DFT results

We ran transition-state theory on optB88-vdW//r²SCAN+rVV10 (no better than guessing on published processes) on the initial uptake of bis(cyclopentadienyl)ruthenium after the inhibitor acetic acid (100 Pa; a full layer wherever it stays) on clean Ru(0001) compared with amorphous SiO2 with an OH density of 4.1 nm⁻² (10 Pa precursor partial pressure) (remark: r2SCAN+rVV10 missed its lab check on sticking probabilities; first steps on ideal surfaces, not a film's selectivity; one patch of a glass that a learned potential made; the slab has a lower form; this approach missed its lab check on selectivity; uptake on Ru(0001) may be too low; uptake on SiO2 may be too high) and found that its log10 of the ratio of the uptake rate on Ru(0001) to that on SiO2 at 150 °C is -39.3.
We ran a collision-limit estimate on ωB97M(2)//PBE0-D3(BJ) with Lindemann falloff on the gas-phase reaction CH3Cl → CH3 + Cl (remark: not checked against measurements) and found that its lg(k_upper / s⁻¹) at 300 °C, 100 Pa of N2 is -19.0.
When dissociative ionization of gaseous SiClBrI2 into SiClBrI + I⁺ + 2 e⁻ by electron impact is calculated with CCSD(T)//ωB97X-D3(BJ) (remark: not checked against measurements), the 0 K thermochemical threshold energy is 13.16 eV.
We ran HSE06 at r²SCAN's lattice on a complex of the oxygen vacancy and the hydrogen interstitial in sinoite (disilicon dinitride oxide) (charge -2, C1 symmetry, local vibrational mode: the only one, mainly a stretch of Si-H) and found that its wave number within the harmonic approximation is 1831 1/cm.
We ran r²SCAN+rVV10 on an adatom of Sn on free-standing monolayer h-BN and found that its ground-state charge for electron chemical potential at midgap is 0.00 e.
When a Ga atom (bonded to 4 O; 3.91 Å from the defect) at an O vacancy holding one H (charge +1; as H on metal; the missing O was bonded to 3 In; nearest metals In at 2.2 Å, In at 2.2 Å, In at 3.0 Å, Zn at 3.2 Å and In at 3.7 Å) in amorphous InGaZnO4 of low density (4.75 g/cm³) is calculated with r2SCAN meta-GGA (remark: such values missed their lab check; a learned potential made the glass), the ⁷¹Ga quadrupole coupling constant (C_Q) is 18.7 MHz and the electric-field-gradient (EFG) asymmetry η is 0.41.
We ran HSE06 hybrid DFT on ScBe5 [P6/mmm] (DFT-r2SCAN optimised crystal structure) and found that its a-axis ρ₀λ figure of merit in the constant-mean-free-path approximation is 11.9 ×10⁻¹⁶ Ω m², its ρ₀λ product along c (constant mean free path approximation) is 11.6 ×10⁻¹⁶ Ω m² and its ρ×λ figure of merit (constant mean free path, from the isotropic average of the conductivity tensor) is 11.8 ×10⁻¹⁶ Ω m².
When cleavage through a sheet of interstitial H in the (111) plane of Pt [Fm-3m] (3.72 H per nm² or 1 per 4 primitive cells of the plane, neutral cell, cut between atomic planes 2.27 Å apart) is calculated with r²SCAN+rVV10 on r²SCAN geometries, the change in relaxed cleavage energy per hydrogen atom (energy of segregation from the crystal to the cleaved surface, negative means embrittlement) is -1.21 eV and the relative change in relaxed work of separation with respect to the pure crystal is -17.1 %.